Simulation summary

Within GGA-PBEsol, the Nb_Hf substitutional defect in the TiN(001)/m-HfO2(010)/TiN(001) heterostructure with 3.7 O/nm² in excess (2.9 Å off the electrode's outermost plane at interface 1, site: 6 O, 9.4×10¹³ per cm²) (remark: one site in one model) is found to have a number of Bader electrons that the electrode gains from the defect of 0.38 and a Bader charge of the Nb atom of 2.70 e.